Compound; Space group; System; Method; ²⁷Al nuclear quadrupole coupling constant (NQCC) [MHz]; Spin-up minus spin-down electron count in the atom's Voronoi cell [electrons]
alpha-Al2O3; R-3c; La on Al's site next to interstitial O, charge +1, spin 1/2, about C1 symmetry, nucleus: Al with 6 O at 1.77 to 1.96 Å, 1.78 Å from the atom with the most spin; r2SCAN on HSE06 geometries; -9.82; -0.003